TlBi₂CuS₄ [Cmcm, orthorhombic]; r2SCAN+rVV10; volume: 24.1 Å3/atom
SrCuSb [P6̄m2, hexagonal]; r2SCAN+rVV10; unscreened free-carrier plasma energy ħω_p: 1.95 eV; lowest principal unscreened plasma frequency: 1.45 eV; lowest plasmon energy ħω_pl: 0.68 eV; transparency window width above the plasmon energy: 0.85 eV; solar absorptance of an opaque sample: 63 %; fraction of daylight transmitted by a 10-nm-thick film: 22 %